First-principles data

r²SCAN+rVV10 gives a gain peak (mostly the rock of CH3 bonded to N; the lower in wavenumber of 2 such) in the infrared difference spectrum (after less before, reacting groups only, field normal to the surface, 20 cm-1 line width) of the step O-H* + SiMe2(NMe2)2 → O-SiMe(NMe2)2* + CH4 on α-cristobalite SiO2(101) with 4.9 single silanols per nm² (1.6 nm² cell) (remark: not checked against measurements; the product may have lower forms) an infrared intensity per cell of a single line as high as the gain peak of 12 km/mol.
r²SCAN+rVV10 gives a gain peak (mostly the antisymmetric Si-H stretch of SiH3 bonded to Si) in the infrared difference spectrum (after less before, reacting groups only, field normal to the surface, 20 cm-1 line width) of the step SiH4(g) → SiH3* + H* (at the two atoms of one dimer (bare Si and bare Si)) on Si(001)-2×1 surface without adsorbates (simulation cell of 2.4 nm²) (remark: not checked against measurements; this method's intensities are noisy on Si and Ge, and weak ones by twofold or more; the product may have lower forms) an infrared intensity per cell of a single line as high as the gain peak of 15 km/mol.
r²SCAN+rVV10 gives a gain peak (mostly the O-H stretch of OH bonded to Ge) in the infrared difference spectrum (after less before, reacting groups only, field normal to the surface, 20 cm-1 line width) of the step O-H* + MoO2Cl2 → O-MoO2Cl* + HCl on Ge(100)-(2×1), with one OH and one H on each dimer, and every OH on the same side of the row (1.3 nm² cell) (remark: not checked against measurements; this method's intensities are noisy on Si and Ge, and weak ones by twofold or more; the product may have lower forms) an infrared intensity per cell of a single line as high as the gain peak of 16 km/mol.
r²SCAN+rVV10 predicts that a gain peak (mostly the antisymmetric deformation of CH3 bonded to C) in the infrared difference spectrum (after less before, reacting groups only, field normal to the surface, 20 cm-1 line width) of the step N-H* + Hf(NEtMe)4 → N-Hf(NEtMe)3* + HNEtMe on (0001)-oriented β-Si3N4 with 6.0 NH2 and 6.0 NH surface species per nm² (simulation cell of 1.5 nm²) (remark: not checked against measurements; the product may have lower forms) has an infrared intensity per cell of a single line as high as the gain peak of 12 km/mol.
r²SCAN+rVV10 gives a gain peak (mostly the O-H stretch of hydrogen-bonded OH bonded to two Hf; the higher in wavenumber of 2 such) in the infrared difference spectrum (after less before, reacting groups only, field normal to the surface, 20 cm-1 line width) of the step O-H* + Hf(OMe)4 → O-Hf(OMe)3* + MeOH on hydroxylated monoclinic HfO2(-111) with terminal and bridging OH densities of 2.3 and 2.3 nm⁻² respectively (simulation cell of 1.3 nm²) (remark: not checked against measurements; the product may have lower forms) an infrared intensity per cell of a single line as high as the gain peak of 32 km/mol.